First-principles data

ScTi$_{3}$N$_{4}$ in Pm$\bar{3}$m / r2SCAN+rVV10 / bulk modulus K: 278 GPa
V$_{2}$InN in P6$_{3}$/mmc / r²SCAN / bulk modulus K: 133 GPa